DFT results

crystal & space group & case & theory & computed smallest direct gap [eV] \\
\hline
In3GaAlP5 & R3m & (11-20) surface, 6.1 Å film & HSE03 & 1.222 \\